| Formula | Space group | System | Theory | Remark | Highest phonon wavenumber at q = 0 (without LO–TO splitting) [cm-1] |
|---|---|---|---|---|---|
| Na2PbCdCl6 (sodium lead cadmium chloride) | R3 | +1% [1-100] uniaxial strain | DFT-r2SCAN | without LO-TO splitting | 246 |